| compound | space group | functional | average volume per atom [Å^3/atom] |
|---|---|---|---|
| Li<sub>2</sub>H<sub>2</sub>SbCl | Pm | PET-OMat-S (machine-learned potential) | 19.1 |